First-principles data

r2SCAN+SOC predicts that ZrZn3 (Pm-3m, #221) has an average DOS within approximately ±0.4 eV of the Fermi level of 0.609 states/eV per atom.

DFT-PBEsol gives TiTaNbCo9 (P4mm, #99) an average DOS within approximately ±0.4 eV of the Fermi level of 1.196 states/eV per atom.

DFT-r2SCAN gives Pb_Si in dizirconium silicide (Zr2Si) (I4/mcm, #140) (substitution level 1/8) an average DOS within approximately ±0.4 eV of the Fermi level of 0.534 states/eV per atom.

DFT-HSE06 gives neutral Vac_N (site 2 of 7) in Ga4Al4N7As (Cm, #8) (32-atom simulation cell) an average DOS within approximately ±0.4 eV of the Fermi level of 0.062 states/eV per atom.

DFT-HSE06 gives TiCoGe (P31m) an average DOS within approximately ±0.4 eV of the Fermi level of 0.308 states/eV per atom, a spin polarisation near the Fermi level of -25.36 % and a maximum local spin moment of 1.722 μB.

rVV10 predicts that neutral Vac_Pt (site 5 of 5) in Pt5S5Se4Te (P3m1, #156) (45-atom simulation cell) has an average DOS within approximately ±0.4 eV of the Fermi level of 0.367 states/eV per atom.

DFT (LDA) gives CuAl6 (R-3, #148) an average DOS within approximately ±0.4 eV of the Fermi level of 0.399 states/eV per atom.

DFT-r2SCAN predicts that SrPt4Ge2 (P42/mnm, #136) has an average DOS within approximately ±0.4 eV of the Fermi level of 0.398 states/eV per atom.